First-principles data

Compound, System, Functional, Remark, Lattice thermal conductivity at 300 K with defect scattering from the mass difference only [W/m·K]
β-Si3N4, "antimony substituting for silicon, defect charge -1, off-center Sb resembling an interstitial next to a vacancy, scattering by free carriers excluded, 1e20 defects per cm³, mean over crystal directions", PBEsol (partly with r²SCAN force constants) + T-matrix and Boltzmann transport, the same calculation in r2SCAN missed its lab check on dopants that give free carriers; this method makes the pure crystal's conductivity far too high, 71.9